amorphous mixed oxide of indium, gallium and zinc in the atomic proportions 3:2:1, O atom (bonded to 2 In, 1 Ga and 1 Zn; to 1 In, 1 Ga and 1 Zn without the defect; 2.61 Å from the defect) at interstitial H (charge +1; as a hydroxyl; nearest metals Zn at 2.4 Å, In at 2.5 Å, Zn at 2.5 Å, Ga at 2.6 Å and Zn at 2.7 Å) by HSE06 on r2SCAN geometries (remark: such values missed their lab check; a learned potential made the glass) → quadrupole coupling C_Q of ¹⁷O -4.42 MHz
amorphous mixed oxide of indium, gallium and zinc in the atomic proportions 1:3:6, O atom (bonded to 1 In and 3 Zn; 2.84 Å from the defect) at an O vacancy (charge +2; the missing O was bonded to 1 In and 3 Zn; nearest metals Zn at 2.0 Å, Zn at 2.0 Å, In at 2.4 Å, Zn at 2.5 Å and Zn at 2.9 Å) by r²SCAN (remark: such values missed their lab check; a learned potential made the glass) → quadrupole coupling C_Q of ¹⁷O -3.25 MHz, field-gradient asymmetry η 0.58
amorphous Ga-Zn oxide (Ga:Zn = 5:1), O atom (bonded to 3 Ga at 1.88 to 1.96 Å), defect-free, quenched sample 5 by LAK on r2SCAN geometries (remark: such values missed their lab check; a learned potential made the glass) → quadrupole coupling C_Q of ¹⁷O 5.40 MHz
amorphous mixed oxide of indium, gallium and zinc in the atomic proportions 2:1:3, O atom (neighbours Zn at 1.87 Å (which has 3 O), Zn at 1.98 Å (4 O), Zn at 2.04 Å (4 O), Zn at 2.07 Å (5 O); 2.93 Å from the defect) at an O vacancy (charge +2; the missing O was bonded to 2 Ga and 1 Zn; nearest metals Ga at 1.4 Å, Zn at 2.2 Å, Ga at 2.5 Å, Zn at 2.7 Å and Zn at 2.8 Å) by HSE06 on r2SCAN geometries (remark: such values missed their lab check; a learned potential made the glass; includes a lasting rearrangement of the glass) → quadrupole coupling C_Q of ¹⁷O 1.29 MHz, field-gradient asymmetry η 0.58
amorphous indium-zinc oxide (1:1 In:Zn), O atom (bonded to 2 In and 2 Zn; 3.79 Å from the defect) at an O vacancy with one H 3.4 Å away (charge -1; as H on metal; the missing O was bonded to 3 In and 1 Zn; the metals nearest to the vacant site are Zn at 1.6 Å, In at 1.9 Å, In at 1.9 Å, In at 2.8 Å and In at 3.4 Å) by LAK on r2SCAN geometries (remark: such values missed their lab check; a learned potential made the glass; it may ionize in a larger cell; metals trap two of the electrons, and in HSE06 such forms are almost never as stable as charge +1) → quadrupole coupling C_Q of ¹⁷O 4.39 MHz
Ga2O3 in the amorphous state, O atom (bonded to 3 Ga; 3.29 Å from the defect) at interstitial H (charge -1; as H on metal; nearest metals Ga at 1.6 Å, Ga at 1.9 Å, Ga at 2.9 Å, Ga at 3.0 Å and Ga at 3.4 Å) by r²SCAN (remark: such values missed their lab check; a learned potential made the glass; usually not the lowest form at this charge; includes a lasting rearrangement of the glass) → quadrupole coupling C_Q of ¹⁷O 5.57 MHz, field-gradient asymmetry η 0.81
amorphous gallium-zinc oxide (1:1 Ga:Zn), O atom (bonded to 2 Ga and 1 Zn at 1.81 to 1.95 Å), defect-free, quenched sample 3 by LAK on r2SCAN geometries (remark: such values missed their lab check; a learned potential made the glass) → quadrupole coupling C_Q of ¹⁷O 5.76 MHz
amorphous indium-gallium oxide (1:1 In:Ga), O atom (bonded to 2 In and 1 Ga at 1.84 to 2.13 Å), defect-free, quenched sample 8 by LAK on r2SCAN geometries (remark: such values missed their lab check; a learned potential made the glass) → quadrupole coupling C_Q of ¹⁷O 5.11 MHz
amorphous gallium-zinc oxide (1:5 Ga:Zn), O atom (bonded to 1 Ga and 3 Zn; 3.25 Å from the defect) at an O vacancy holding one H (charge +1; as H on metal; the missing O was bonded to 4 Zn; nearest metals Zn at 1.8 Å, Zn at 1.9 Å, Zn at 2.6 Å, Zn at 2.7 Å and Zn at 3.1 Å) by r²SCAN (remark: such values missed their lab check; a learned potential made the glass; the sign means little, as η is near 1) → quadrupole coupling C_Q of ¹⁷O 2.85 MHz, field-gradient asymmetry η 0.96
amorphous mixed oxide of indium, gallium and zinc in the atomic proportions 2:3:1, O atom (bonded to 1 In and 2 Ga at 1.85 to 2.08 Å), defect-free, quenched sample 3 by r2SCAN with semicore states (remark: such values missed their lab check; a learned potential made the glass) → quadrupole coupling C_Q of ¹⁷O 4.65 MHz
amorphous indium-zinc oxide (1:3 In:Zn), O atom (bonded to 4 Zn; 2.77 Å from the defect) at interstitial H (charge -1; as H on metal; nearest metals Zn at 1.6 Å, Zn at 1.9 Å, In at 2.2 Å, Zn at 3.0 Å and Zn at 3.1 Å) by LAK on r2SCAN geometries (remark: such values missed their lab check; a learned potential made the glass; usually not the lowest form at this charge) → quadrupole coupling C_Q of ¹⁷O 1.57 MHz
amorphous In-Zn oxide (In:Zn = 1:2), O atom (bonded to 1 In and 2 Zn; 3.68 Å from the defect) at an O vacancy holding one H (charge -1; as H on metal; the missing O was bonded to 2 In and 2 Zn; nearest metals Zn at 1.9 Å, In at 2.1 Å, In at 2.3 Å, Zn at 2.7 Å and Zn at 3.2 Å) by LAK on r2SCAN geometries (remark: such values missed their lab check; a learned potential made the glass; it may ionize in a larger cell; metals trap two of the electrons, and in HSE06 such forms are almost never as stable as charge +1) → quadrupole coupling C_Q of ¹⁷O 4.58 MHz
amorphous In-Ga-Zn oxide (In:Ga:Zn = 1:2:1), O atom (bonded to 1 In, 2 Ga and 1 Zn; 3.57 Å from the defect) at interstitial H (charge -1; as H on metal; nearest metals Ga at 1.6 Å, Ga at 2.7 Å, Ga at 2.9 Å, Zn at 3.2 Å and Zn at 3.4 Å) by HSE06 on r2SCAN geometries (remark: such values missed their lab check; a learned potential made the glass; usually not the lowest form at this charge) → quadrupole coupling C_Q of ¹⁷O -1.23 MHz
amorphous mixed oxide of indium, gallium and zinc in the atomic proportions 5:1:3, O atom (bonded to 2 In and 2 Zn; 3.41 Å from the defect) at an O vacancy holding one H (charge -1; as H on metal; the missing O was bonded to 2 In and 2 Zn; nearest metals In at 1.6 Å, In at 2.0 Å, Zn at 2.1 Å, Zn at 3.2 Å and Zn at 3.5 Å) by r²SCAN (remark: such values missed their lab check; a learned potential made the glass; metals trap two of the electrons, and in HSE06 such forms are almost never as stable as charge +1) → quadrupole coupling C_Q of ¹⁷O 2.67 MHz, field-gradient asymmetry η 0.07
amorphous In-Ga-Zn oxide (In:Ga:Zn = 2:1:1), O atom (bonded to 3 In; 2.98 Å from the defect) at an O vacancy with one H 2.6 Å away (charge -1; as H on metal; the missing O was bonded to 3 In; the metals nearest to the vacant site are In at 1.7 Å, In at 1.8 Å, In at 2.3 Å, In at 3.1 Å and Ga at 3.4 Å) by LAK on r2SCAN geometries (remark: such values missed their lab check; a learned potential made the glass; it may ionize in a larger cell; metals trap two of the electrons, and in HSE06 such forms are almost never as stable as charge +1) → quadrupole coupling C_Q of ¹⁷O 4.16 MHz
amorphous gallium-zinc oxide (2:1 Ga:Zn), O atom (neighbours Ga at 1.83 Å (which has 4 O), Ga at 1.88 Å (4 O), Zn at 2.06 Å (4 O); 2.06 Å from the defect) at an O vacancy (charge +2; the missing O was bonded to 3 Ga; nearest metals Ga at 2.1 Å, Ga at 2.1 Å, Ga at 2.6 Å, Ga at 2.8 Å and Zn at 2.9 Å) by LAK on r2SCAN geometries (remark: such values missed their lab check; a learned potential made the glass) → quadrupole coupling C_Q of ¹⁷O 5.79 MHz, field-gradient asymmetry η 0.56
amorphous indium-gallium oxide (2:1 In:Ga), O atom (bonded to 3 In and 1 Ga at 2.07 to 2.20 Å), defect-free, quenched sample 4 by LAK on r2SCAN geometries (remark: such values missed their lab check; a learned potential made the glass) → quadrupole coupling C_Q of ¹⁷O -1.60 MHz
amorphous mixed oxide of indium, gallium and zinc in the atomic proportions 5:1:6, O atom (bonded to 1 In, 1 Ga and 2 Zn at 1.86 to 2.24 Å), defect-free, quenched sample 5 by LAK on r2SCAN geometries (remark: such values missed their lab check; a learned potential made the glass) → quadrupole coupling C_Q of ¹⁷O -3.69 MHz
amorphous mixed oxide of indium, gallium and zinc in the atomic proportions 10:1:1, O atom (bonded to 3 In; 1.79 Å from the defect) at interstitial H (charge +1; as a hydroxyl; nearest metals In at 2.4 Å, In at 2.6 Å, In at 2.7 Å, In at 2.8 Å and In at 3.1 Å) by r²SCAN (remark: such values missed their lab check; a learned potential made the glass) → quadrupole coupling C_Q of ¹⁷O 3.82 MHz, field-gradient asymmetry η 0.61
amorphous indium-gallium oxide (1:5 In:Ga), O atom (bonded to 3 Ga; 2.46 Å from the defect) at an O vacancy (charge 0; the missing O was bonded to 3 Ga; nearest metals Ga at 1.9 Å, Ga at 2.2 Å, Ga at 2.4 Å, Ga at 2.6 Å and Ga at 3.9 Å) by HSE06 on r2SCAN geometries (remark: such values missed their lab check; a learned potential made the glass) → quadrupole coupling C_Q of ¹⁷O 4.92 MHz
amorphous gallium-zinc oxide (1:2 Ga:Zn), O atom (bonded to 1 Ga and 2 Zn; 3.62 Å from the defect) at an O vacancy (charge +2; the missing O was bonded to 1 Ga and 2 Zn; nearest metals Zn at 2.1 Å, Zn at 2.1 Å, Ga at 2.5 Å, Zn at 2.9 Å and Zn at 3.3 Å) by r²SCAN (remark: such values missed their lab check; a learned potential made the glass; includes a lasting rearrangement of the glass) → quadrupole coupling C_Q of ¹⁷O 4.68 MHz, field-gradient asymmetry η 0.72
amorphous In-Zn oxide (In:Zn = 5:1), O atom (bonded to 4 In at 2.12 to 2.25 Å), defect-free, quenched sample 5 by LAK on r2SCAN geometries (remark: such values missed their lab check; a learned potential made the glass) → quadrupole coupling C_Q of ¹⁷O 2.11 MHz
amorphous mixed oxide of indium, gallium and zinc in the atomic proportions 3:1:1, O atom (neighbours Ga at 1.88 Å (which has 4 O), In at 2.16 Å (5 O), In at 2.19 Å (3 O), In at 2.40 Å (6 O); 2.51 Å from the defect) at an O vacancy holding two H (charge 0; as two H on metals; the missing O was bonded to 2 In and 1 Ga; nearest metals In at 1.8 Å, Ga at 2.0 Å, In at 2.9 Å, Zn at 3.1 Å and In at 3.3 Å) by r²SCAN (remark: such values missed their lab check; a learned potential made the glass; includes a lasting rearrangement of the glass; the sign means little, as η is near 1) → quadrupole coupling C_Q of ¹⁷O 2.25 MHz, field-gradient asymmetry η 0.86
amorphous mixed oxide of indium, gallium and zinc in the atomic proportions 1:3:2, O atom (bonded to 1 In, 1 Ga and 2 Zn; 3.02 Å from the defect) at interstitial H (charge +1; as a hydroxyl; nearest metals Ga at 2.4 Å, Ga at 2.5 Å, Ga at 2.5 Å, Zn at 2.6 Å and In at 3.1 Å) by LAK on r2SCAN geometries (remark: such values missed their lab check; a learned potential made the glass) → quadrupole coupling C_Q of ¹⁷O 2.09 MHz
amorphous indium-zinc oxide (1:5 In:Zn), O atom (bonded to 4 Zn at 1.97 to 2.15 Å), defect-free, quenched sample 3 by r2SCAN with semicore states (remark: such values missed their lab check; a learned potential made the glass) → quadrupole coupling C_Q of ¹⁷O -3.10 MHz
amorphous indium-gallium oxide (3:1 In:Ga), O atom (bonded to 2 In and 1 Ga; 2.36 Å from the defect) at an O vacancy (charge +2; the missing O was bonded to 3 In and 1 Ga; nearest metals In at 2.1 Å, Ga at 2.4 Å, In at 2.5 Å, In at 2.7 Å and Ga at 3.3 Å) by r²SCAN (remark: such values missed their lab check; a learned potential made the glass) → quadrupole coupling C_Q of ¹⁷O 5.12 MHz, field-gradient asymmetry η 0.54
amorphous indium-gallium oxide (1:2 In:Ga), O atom (bonded to 3 In at 2.06 to 2.15 Å), defect-free, quenched sample 5 by r2SCAN with semicore states (remark: such values missed their lab check; a learned potential made the glass) → quadrupole coupling C_Q of ¹⁷O 3.12 MHz
amorphous mixed oxide of indium, gallium and zinc in the atomic proportions 2:1:2, O atom (bonded to 1 In, 1 Ga and 1 Zn at 1.84 to 2.11 Å), defect-free, quenched sample 5 by r2SCAN with semicore states (remark: such values missed their lab check; a learned potential made the glass) → quadrupole coupling C_Q of ¹⁷O 5.56 MHz
amorphous mixed oxide of indium, gallium and zinc in the atomic proportions 1:4:1, O atom (bonded to 3 Ga at 1.86 to 1.90 Å), defect-free, quenched sample 8 by LAK on r2SCAN geometries (remark: such values missed their lab check; a learned potential made the glass) → quadrupole coupling C_Q of ¹⁷O 4.57 MHz
amorphous mixed oxide of indium, gallium and zinc in the atomic proportions 3:1:2, O atom (bonded to 2 In and 2 Zn; 3.45 Å from the defect) at an O vacancy (charge +2; the missing O was bonded to 2 In, 1 Ga and 1 Zn; nearest metals In at 1.9 Å, Ga at 2.0 Å, In at 2.6 Å, In at 2.9 Å and Zn at 3.2 Å) by HSE06 on r2SCAN geometries (remark: such values missed their lab check; a learned potential made the glass; includes a lasting rearrangement of the glass) → quadrupole coupling C_Q of ¹⁷O 2.57 MHz